DFT results

Task: estimate the HSE06 result for MgWN₂ [R3m].
Answer: theoretical least direct gap 2.57 eV, theoretical band gap with spin-orbit coupling 1.56 eV, density 10.12 g/cm³ and energy above competing phases 40 meV/atom

Q: What does HSE06 give for Na₂LiTl₃Cu₂In₂S₁₀ [C2]?
A: The theoretical least direct gap is 1.09 eV and the theoretical band gap with spin-orbit coupling is 1.10 eV.

Task: estimate the HSE06 result for CsRbTlAlO4 [I-4].
Answer: theoretical least direct gap 3.49 eV and theoretical band gap with spin-orbit coupling 3.32 eV

Task: estimate the HSE06 result for SbSe₂ [C2/m].
Answer: theoretical least direct gap 1.75 eV